| Formula | Symmetry | System | Method | Remark | Result |
|---|---|---|---|---|---|
| GaB$_2$P$_2$Sb | P3m1 | silicon incorporated on the phosphorus sublattice (next to 3 B and 1 Ga), sublattice concentration 1/8 | DFT-PBEsol | - | energy of substitution 0.10 eV |
| PdGaF$_6$(010) slab | P-1 | 7.5 Å thick layer | PBEsol+DMFT | - | maximum long-time d-shell magnetic moment in the paramagnetic phase 0.929 Bohr magnetons; largest instantaneous d-electron local moment 1.184 Bohr magnetons |
| CoPdCuSn | P3m1 | Al substituting for Co, 1 in 9 | DFT-PBEsol | - | density of states N(E) averaged over approximately E$_F$ ± 0.4 eV 0.869 states/eV per atom |
| AgCu$_2$Al$_4$ | I4mm | - | DFT (r2SCAN) | - | density of states N(E) averaged over approximately E$_F$ ± 0.2 eV 0.313 states/eV per atom |
| Y$_3$Sc$_5$N$_8$ | Cm | neutral vacancy on the scandium sublattice (site 1 of 5), 32-atom cell, μ$_i$ = μ$_i$(pure element) | DFT-PBEsol | - | formation enthalpy 9.65 eV |
| YAu(100) slab | Cmcm | 5.5 Å thick layer | DFT (r2SCAN) | - | density of states N(E) averaged over approximately E$_F$ ± 0.2 eV 0.610 states/eV per atom |
| Fe$_3$Pt$_2$Ni$_7$ | P-4m2 | cobalt incorporated on the iron sublattice (next to 8 Ni and 4 Pt), 8.33% Co doping | DFT (r2SCAN) | - | cell length a 3.622 angstrom; unit cell dimension c 10.77 angstrom; ΔV/V (per-atom volumes) -0.145 % |
| LiZnSc$_4$Ni$_2$ | P4/mmm | - | PET-OMat-S (machine-learned potential) | - | volume 17.6 Å^3/atom |
| Pd$_3$NiSi$_4$ | Pm | - | DFT (r2SCAN) | - | density of states N(E) averaged over approximately E$_F$ ± 0.4 eV 0.278 states/eV per atom |
| AsPN$_2$F$_4$ | Cm | - | r²SCAN+D3(BJ) | doubtful | orientationally averaged effective hole mass (harmonic average) 3.152 m0 |
| Pt2PdZn4 | I4/mmm | Li substituting for Zn, 1 in 16 | DFT (r2SCAN) | - | density of states N(E) averaged over approximately E$_F$ ± 0.4 eV 0.264 states/eV per atom |
| Ga$_4$SiGeTe$_2$ | I-4 | - | DFT (LDA) | doubtful: it includes the strain energy of another functional's geometry | enthalpy of mixing ΔH$_{mix}$ from the I-42d end members Ga$_2$GeTe and Ga$_2$SiTe 0.399 meV atom⁻¹ |